Calculated properties

Q: What does HSE06 on r²SCAN+rVV10 geometries give for antimony-doped Hf<sub>0.5</sub>Zr<sub>0.5</sub>O<sub>2</sub> in the polar Pca2_1 phase, Sb on 18.8% of cation sites with compensating V_O on 4.69% of O sites (no applied stress, one quasirandom Hf<sub>13</sub>Zr<sub>13</sub>Sb<sub>6</sub>O<sub>61</sub> supercell, single-domain homogeneous reversal, Pbcm-mediated, O crossing from one side of the cation planes to the other) (remark: not checked against measurements)?
A: The polarization switching barrier is 197.5 meV per formula unit.

Q: What does ωB97X-D3(BJ) give for the In(CH<sub>3</sub>)<sub>3</sub> + SiH<sub>2</sub>Cl<sub>2</sub> → InH(CH<sub>3</sub>)<sub>2</sub> + SiHCl<sub>2</sub>CH<sub>3</sub> TS (ligand exchange, gas phase) (reaction path with spin multiplicity 1)?
A: The imaginary-mode wavenumber (magnitude) is 48 cm^-1, the d(In–Si) of the additional bond between the reactants is 2.88 angstrom, the Mayer bond order for the additional inter-reactant In-Si bond is 0.24 and the Hirshfeld partial charge summed over the first reactant's atoms is 0.30 e.

Task: estimate the ωB97M-V//ωB97X-D3(BJ) result for the gas-phase dissociative electron attachment e⁻ + Cu(OiPr) → Cu + OiPr⁻ (remark: not checked against measurements).
Answer: minimum energy thermochemically required for the reaction at 0 K 0.91 eV

Q: What does transition-state theory with Eckart tunneling on PBE0-D3(BJ)//ωB97X-D3(BJ) give for the gas-phase reaction SiCl3(CH2CH2CH3) + SiH3OSiOSiH3 → SiCl(OSiH3)2(SiCl2(CH2CH2CH3)) (second reactant: a molecular model of a twofold Si, which is a silylene; surface modeled: silica) (remark: not checked against measurements)?
A: The log₁₀[k<sub>∞</sub>(100 °C)/(cm³ molec⁻¹ s⁻¹)] is -20.9, the log₁₀[k<sub>∞</sub>(200 °C)/(cm³ molec⁻¹ s⁻¹)] is -19.8, the log₁₀[k<sub>∞</sub>(300 °C)/(cm³ molec⁻¹ s⁻¹)] is -19.1 and the log₁₀[k<sub>∞</sub>(400 °C)/(cm³ molec⁻¹ s⁻¹)] is -18.6.

Task: estimate the rev-vdW-DF2//r²SCAN+rVV10 result for an inhibitor layer of butanethiol (bound by BuSH → C4H9S* + ½ H2) on bare Co(0001) surface (in-plane cell area 1.47 nm²) (remark: r2SCAN+rVV10 missed its lab check on layers' densities and losses).
Answer: stepwise reaction energy per added molecule for a coverage increase from 4.1 to 4.8 molecules/nm² -1.96 eV, stepwise reaction energy per added molecule for a coverage increase from 4.8 to 5.4 molecules/nm² -1.56 eV, stepwise reaction energy per added molecule for a coverage increase from 5.4 to 6.1 molecules/nm² -1.62 eV and stepwise reaction energy per added molecule for a coverage increase from 6.1 to 6.8 molecules/nm² 1.36 eV

Task: estimate the rev-vdW-DF2 result for iodine transfer from adsorbed SiCl<sub>3</sub>I to the Si-terminated HfSi(210) surface (b < c < a setting) to form adsorbed SiCl<sub>3</sub> (remark: not checked against measurements; an adsorbate has partly split).
Answer: energy change of the surface reaction, each species adsorbed on its own -0.93 eV

Task: estimate the HSE06//r²SCAN+rVV10 result for initially bare AlN(10-10), after adsorbing 4.3 HF per nm² (0.93 nm² cell).
Answer: energy of the highest occupied electronic state in the slab's upper half, with the vacuum level at zero -8.01 eV and lowest unoccupied state in the upper half of the slab, referenced to the vacuum level -2.97 eV

Q: What does r²SCAN-D4//ωB97X-D3(BJ) give for the gas-phase dissociation NMe2Pr → CH3NCH2CH2CH3 + CH3 (parent molecule: N,N-dimethylpropylamine) (remark: not checked against measurements)?
A: The dissociation energy at 0 K is 2.85 eV.